intermetallic PtCuAl4 in I422, tetragonal by PET-OMAD-S (machine-learned potential) -> formation energy -0.45 eV/atom
zirconium germanate (ZrGeO4) in Cmmm, orthorhombic by PBEsol -> formation energy -2.56 eV/atom
GeSi3W2 in Amm2, orthorhombic by MS2 (remark: doubtful: it includes the strain energy of another functional's geometry) -> formation energy -0.14 eV/atom
BiInSb2Te6 in Cm, monoclinic by PBE+D3 (remark: doubtful: it includes the strain energy of another functional's geometry) -> formation energy -0.24 eV/atom
intermetallic MoMn in Cmmm, orthorhombic by PBE -> formation energy 0.12 eV/atom
Cd3GeIn2O8 in Cm, monoclinic by LDA -> formation energy -1.63 eV/atom
B8HfNbTaTi in Pmmm, orthorhombic by PBEsol -> formation energy -0.93 eV/atom
intermetallic LiMg3Ag4 in Im-3m, cubic by PBE -> formation energy -0.25 eV/atom
Hf3SeS5, sheet by PET-MAD-S 1.6 (machine-learned potential) -> formation energy -1.77 eV/atom
Sn4S6TeSe in R3m by LDA -> formation energy -0.40 eV/atom
CMoNTa in P3m1, trigonal by LDA (remark: doubtful: it includes the strain energy of another functional's geometry) -> formation energy -0.64 eV/atom
MnFeCo6Si8 in R3 by PET-OMat-S (machine-learned potential) -> formation energy -0.57 eV/atom
CRe2SiY in Cmcm, orthorhombic by MACE-MPA-0 (machine-learned potential) -> formation energy -0.50 eV/atom
calcium magnesium fluoride CaMgF4 in Cmmm, orthorhombic by LAK (remark: doubtful: it includes the strain energy of another functional's geometry) -> formation energy -4.06 eV/atom
AgInSn in P3m1 by PBEsol -> formation energy 0.02 eV/atom
strontium calcium silicide SrCaSi4 in P2/c, monoclinic by PBE (remark: doubtful: it includes the strain energy of another functional's geometry) -> formation energy -0.41 eV/atom
Fe2CoNi2 in Cm by MACE-MPA-0 (machine-learned potential) -> formation energy 0.00 eV/atom
Ge5PbSi3Zr in Imm2, orthorhombic by PBEsol -> formation energy 0.24 eV/atom
Ge3S4Se4Ti, nanosheet by PBEsol -> formation energy -0.43 eV/atom
BiSbTe3 in Cm, sheet, 1 layer by PBE+D3(BJ) -> formation energy -0.09 eV/atom
BiGe2SbSe4Te in Cm, monoclinic by r2SCAN (remark: doubtful: it includes the strain energy of another functional's geometry) -> formation energy -0.19 eV/atom
TaNiAl2 in I-4m2 by LDA -> formation energy -0.22 eV/atom
GeO6SiZr in P2, monoclinic by PBE -> formation energy -2.48 eV/atom
InSbSeTe2 in R3m, rhombohedral by PBE+D3(BJ) -> formation energy -0.25 eV/atom